Crystal; System; Functional; Remark; Result
Si(110)–SiO2 interface model 2; "Si atom (bonded to 4 O at 1.53 to 1.69 Å; 1.5 Å from the defect's centre; 3.0 Å into the amorphous SiO2 from the interface) at an O dangling bond (backed by one Si) (charge -1; 3.6 Å into the amorphous SiO2 from the interface) in a stack"; r2SCAN ΔSCF on HSE06 geometries; "atoms' shifts narrowly missed their lab check; one small model of the interface; the frozen core made Si's shifts 12% too large in test molecules; includes this model's interface dipole"; Si 2p binding energy minus its mean over interior atoms of the silicon without the defect 1.24 eV
diamond cubic Si; Sn_Si–Li_i complex, charge +1, atom: Si with 3 Si at 2.33 to 2.37 Å, 1 Li at 2.47 Å and 1 Sn at 2.58 Å, 2.5 Å from the defect; PBEsol ΔSCF on r2SCAN geometries; "such values missed their lab check; one k-point can split like atoms by about 0.3 eV; the frozen core may make Si's shifts 10 to 20% too large"; Si 2p core-level shift relative to the perfect crystal 0.33 eV
model 2 of a 4H-SiC slab with SiO2-covered polar surfaces; "Si atom (bonded to 1 F at 1.59 Å and 3 C at 1.86 to 1.87 Å; bonded to the added F; 0.8 Å into the 4H-SiC from the interface at the Si face (0001) of 4H-SiC) at a Si dangling bond (backed by three C) with added F (charge 0; 0.1 Å into the 4H-SiC from the interface at the Si face (0001) of 4H-SiC) in a stack"; PBEsol ΔSCF on HSE06 geometries; "atoms' shifts narrowly missed their lab check; one small model of the interface; the frozen core made Si's shifts 12% too large in test molecules"; "Si 2p core-level shift relative to the mean binding energy inside defect-free 4H-SiC 0.64 eV; initial-state component of the Si 2p binding-energy shift, referenced to the average peak position inside pristine 4H-SiC 0.25 eV; final-state (FS) part of the silicon 2p photoemission line shift from the interior average of the 4H-SiC in the absence of the defect 0.39 eV"
nitrided SiO2 on Si0.75Ge0.25(110) strained to Si; "Si atom (bonded to 3 Si at 2.35 to 2.36 Å and 1 Ge at 2.38 Å; 8.7 Å into the Si0.75Ge0.25 from the interface) in a stack"; PBEsol ΔSCF on HSE06 geometries; "atoms' shifts narrowly missed their lab check; one small model of the interface; the frozen core made Si's shifts 12% too large in test molecules"; "Si 2p CLS vs. mean BE inside Si0.75Ge0.25 0.03 eV; initial-state contribution to the Si 2p core-level shift relative to the mean line inside the Si0.75Ge0.25 0.02 eV; screening contribution to the Si 2p binding energy shift relative to the average in the Si0.75Ge0.25 interior 0.01 eV"